crystal & symmetry & system & theory & remark & result & lab value \\
\hline
Na2HgF6 & Pnnm & - & harmonic phonons (r²SCAN, with PBEsol's Born charges) & - & r2SCAN zero-point vibrational energy 41.4 meV atom⁻¹; r²SCAN maximum phonon frequency ω_max 490 cm⁻¹; lowest cell-doubling phonon frequency (r2SCAN, negative if imaginary) 19 cm⁻¹; r2SCAN ratio of the top to the bottom of the first phonon gap (1 if gapless) 1.11; r2SCAN harmonic volumetric specific heat at 298 K 2.326 MJ/(m³·K) & - \\
C4HfTi5 & Cm, #8 & - & r²SCAN, for the best-conducting or the mean polarisation & above a zero of ε1 at 0.94 eV that is too damped to count & energy of the lowest-lying plasmon mode for the most conducting or the mean polarization 17.69 eV & - \\
Sc2UO6 & P42/mnm & (100) surface & r2SCAN meta-GGA & - & surface energy γ 1.19 J/m2 & - \\
B2CeNiO6 & R-3, #148 & - & r²SCAN+U & - & magnetization M 0.00 μB/atom & - \\
chalcopyrite CdSnP2 & I-42d & - & r²SCAN+rVV10 & - & phononic thermal conductivity κ_ph parallel to the crystallographic a axis at 300 K from the BTE at the r2SCAN level 16.73 W/mK; lattice contribution to the thermal conductivity along b at 300 K (Boltzmann transport, r2SCAN meta-GGA) 16.73 W/mK; r2SCAN BTE lattice thermal conductivity along c at 300 K 17.03 W/mK; Λ at κ_cum/κ_L = 0.5 (r2SCAN phonon BTE, 300 K) 327.5 nm; isotopically pure average lattice thermal conductivity at 300 K (r2SCAN, BTE) 17.60 W/mK; r2SCAN BTE 4ph share of heat-carrying phonon scattering at T = 300 K 18.3 % & thermal conductivity = 14 W/(m K) (chalcopyrite, 300 K) \\
Cs4ORb2 & P21/m, #11 & - & r2SCAN meta-GGA & - & atomic volume 90.2 Å^3/atom & - \\
Mn3CrSe6 & R-3 & - & r2SCAN meta-GGA & - & maximum local magnetic moment 4.22 Bohr magnetons; μ_0M 0.82 T; absolute spin polarisation at the Fermi level 100 %; energy advantage of parallel spin alignment over the best alternative arrangement 22 meV per magnetic atom & - \\
CsGdO3Zn & Cmcm, #63 & - & r2SCAN meta-GGA & - & atomic volume 18.6 Å^3/atom & - \\